At the DFT (r2SCAN) level, rhombohedral lithium lanthanum magnesium oxide (LiLa₃MgO₆) (No. 167) shows a total magnetic moment per atom of 0.0 Bohr magnetons per atom.